Compound	Symmetry	Case	Theory	Remark	Result
LaZn2GeN	Cmcm	-	r2SCAN meta-GGA	-	formation energy -0.66 eV per atom
monoclinic WSi7C8	Pm	point defect B_C (site 2 of 8), 1 in every 16 substituted	DFT (PBEsol)	-	electronic density of states near the Fermi level (within about 0.4 eV) 0.181 states/eV per atom
(0 1 0)-oriented orthorhombic Mn6Ga5Al surface	Cmmm	slab thickness = 17.1 Å	r2SCAN meta-GGA	-	surface formation energy 1.23 J/m2
trigonal In2GaAl3As6	P31m	-	HSE12s	-	theoretical largest eigenvalue gap in the neighborhood of the Fermi level 1.694 eV; theoretical occupied-unoccupied gap 1.694 eV
U2Fe2Sn	P4/mbm	In substituting for Sn, 25% In	OFR2	doubtful: the average over energy may be far from the value at the Fermi level itself, and can even change the other way	electronic density of states near the Fermi level (within about 0.4 eV) 1.315 states/eV per atom
trigonal In3GaSe2S2	P3m1	point defect Sn_In (site 4 of 6), 1 in every 18 substituted	DFT-LDA	doubtful: it includes the strain energy of another functional's geometry	ΔE_sub 1.41 eV
tetragonal BeAg2SnSe4	I-42m	-	DFT (PBEsol)	-	bulk elastic modulus 59 GPa
CoPdGe2Si2	R3m	Sn substituting for Si (4-fold site), 1 in 8	r2SCAN meta-GGA	-	electronic density of states near the Fermi level (within about 0.4 eV) 0.290 states/eV per atom
(11-20)-oriented trigonal BaCo2F6 surface	P-31m	slab thickness = 5.3 Å	r2SCAN+rVV10	-	largest on-site spin moment 2.605 μB
orthorhombic Nb8Al	Fmmm	point defect Zr_Nb (next to 2 Al and 12 Nb), doped with 12.5% zirconium	r2SCAN meta-GGA	-	lattice parameter a 4.686 angstrom; lattice parameter b 9.836 angstrom; cell length c 14.31 angstrom; mean distance between the dopant and its 14 nearest neighbours 3.098 angstrom; volume change per atom 2.848 %
CdGa2SiAs4	I-42m	-	PBEsol0	-	mean atomic volume 22.7 A^3/atom
hexagonal Sr6Cu5AgZn6	P-6	-	HSE06 hybrid DFT	-	theoretical bandgap 0.00 eV
(1 0 1)-oriented tetragonal Lu2MoO6 surface	I-42m	slab thickness = 7.7 Å	HSE06 hybrid DFT	-	surface formation energy 0.65 J/m2
4H-SiC	P63mc	point defect Re_Si (site 1 of 2), 1 in every 16 substituted	DFT (PBEsol)	doubtful	M_tot per cell 0.128 μB; largest on-site spin moment 0.090 μB
RhPt4Cu7	P-3m1	Ag substituting for Pt (site 1 of 2), 6.25% Ag	DFT (PBEsol)	-	electronic density of states near the Fermi level (within about 0.4 eV) 0.550 states/eV per atom
(1 0 0)-oriented tetragonal Nb8Ir surface	I4/mmm	slab thickness = 14.5 Å	r2SCAN meta-GGA	-	surface formation energy 2.90 J/m2
hexagonal Pd2InSb	P-6m2	point defect Ga_In, 1 in every 8 substituted	r2SCAN+SOC	doubtful: it includes the strain energy of another functional's geometry	ΔE_sub 0.16 eV
hexagonal LaPtSb	P63/mmc	point defect Bi_Sb, 1 in every 8 substituted	DFT (PBEsol)	doubtful: the cell's symmetry or starting geometry may have kept it from a lower structure	lattice parameter a 4.571 angstrom; cell length c 8.201 angstrom; mean distance between the dopant and its 3 nearest neighbours 2.721 angstrom; volume change per atom 0.574 %
SrRuGa	-	(101) surface slab, about 8 Å thick, orientation given in the ordered crystal's axes, with tin in place of the outermost gallium	r2SCAN meta-GGA	-	theoretical bandgap 0.00 eV
MAX-phase V2GaC	-	point defect Nb_Ga, 1 in every 8 substituted	r2SCAN meta-GGA	-	lattice parameter a 2.906 angstrom; cell length c 12.98 angstrom; mean distance between the dopant and its 12 nearest neighbours 2.833 angstrom; volume change per atom 0.833 %
(1 1 0)-oriented tetragonal Fe2CoPt2Ni surface	P4mm	slab thickness = 3.7 Å	HSE06 hybrid DFT	-	magnetization M 1.80 Bohr magnetons per atom
YAuSi	P-62m	(10-10) surface, 12.0 Å film	DFT-LDA	doubtful: it includes the strain energy of another functional's geometry	surface formation energy 1.91 J/m2
monoclinic BiBO3	P21/c	point defect Sb_Bi, 1 in every 8 substituted	DFT (PBEsol)	doubtful: the cell isn't fully relaxed	theoretical largest eigenvalue gap in the neighborhood of the Fermi level 3.044 eV; theoretical occupied-unoccupied gap 3.044 eV
monoclinic In7GaAs6Sb2	Pm	point defect Hg_In (site 6 of 7), 1 in every 14 substituted	MACE-MPA-0 (machine-learned potential)	-	ΔE_sub 0.69 eV
(1 1 1)-oriented cubic Rb2NbCl6 surface	Fm-3m	slab thickness = 23.0 Å	r2SCAN meta-GGA	-	electronic density of states near the Fermi level (within about 0.2 eV) 1.221 states/eV per atom
tetragonal Fe3Al5	P4/mmm	-	PET-OMat-S (machine-learned potential)	-	bulk elastic modulus 149 GPa
(0 0 1)-oriented monoclinic Sc2Zr3C4 surface	C2/m	slab thickness = 14.1 Å	HSE06 hybrid DFT	-	theoretical bandgap 0.00 eV
cubic Ba2MgH6	Fm-3m	-	r2SCAN meta-GGA	-	formation energy -0.55 eV per atom
δ-AuSn	-	point defect Mg_Sn, 1 in every 16 substituted	DFT (PBEsol)	doubtful	ΔE_sub -0.51 eV
(1 0 0)-oriented monoclinic Zn2Sn2GeO8 surface	C2/m	slab thickness = 5.2 Å	DFT (PBEsol)	-	theoretical lowest direct bandgap 2.262 eV
Cr2Rh2C	R-3m	-	HSE06 hybrid DFT	-	theoretical bandgap 0.00 eV
tetragonal Eu2Ti2O5	P4/mmm	-	DFT (PBEsol)	-	lattice parameter a 3.901 angstrom; cell length c 7.322 angstrom; D_calc 7.149 g cm⁻³; average nearest-neighbour interatomic distance 2.104 angstrom; mean interatomic distance between europium and its 8 nearest neighbouring atoms 2.668 angstrom